Simulation summary

When LaCu2Sn2 (P4/nmm) (r2SCAN structure) is calculated with r²SCAN + SOC, the product ρλ of resistivity and mean free path (constant mean free path, along a) is 15.5 ×10⁻¹⁶ Ω m², the product ρλ of resistivity and mean free path (constant mean free path, along c) is 26.7 ×10⁻¹⁶ Ω m² and the product ρλ of resistivity and mean free path (constant mean free path, from the conductivity's mean over directions) is 18.0 ×10⁻¹⁶ Ω m².
When an O atom (bonded to 4 Zn; 2.65 Å from the defect) at an O vacancy holding one H (charge +1; as H on metal; the missing O was bonded to 2 Ga and 2 Zn; nearest metals Ga at 1.8 Å, Ga at 2.3 Å, Zn at 2.3 Å, Zn at 2.5 Å and Zn at 3.2 Å) in a-InGaZnO (In:Ga:Zn = 1:3:6) is calculated with r2SCAN meta-GGA (remark: such values missed their lab check; a learned potential made the glass), the quadrupole coupling C_Q of ¹⁷O is -2.46 MHz and the field-gradient asymmetry η is 0.64.
When the gas-phase reaction InH2(SMe) → InH + MeSH is calculated with transition-state theory on PBE0-D3(BJ) (remark: not checked against measurements), the log10 of the high-pressure rate constant in s⁻¹ (200 °C) is -6.2, the log10 of the high-pressure rate constant in s⁻¹ (300 °C) is -2.8 and the log10 of the high-pressure rate constant in s⁻¹ (400 °C) is -0.4.
When the aqueous cleavage of the In-O bond of [In(OH)3-OSi(OH)3]⁻ (a cluster model of a silicate of In) by HCl (3 further explicit waters, etchant at 1 mol/L, its parts already together, a path on which the metal first binds the new group) is calculated with r²SCAN-D4/SMD//B3LYP-D4 (remark: this method missed its lab check; the change with temperature is unreliable; the metal has fewer neighbors than in many solids, so may react far more easily than its film; the metal may hold too few waters; ωB97M-V's barriers on metals are below measured ones; forms with a further bridge, which can be much lower, were left out), the log10 of the Eyring rate per bond in s⁻¹ (80 °C, 1 mol/L of preassociated etchant) is 9.4.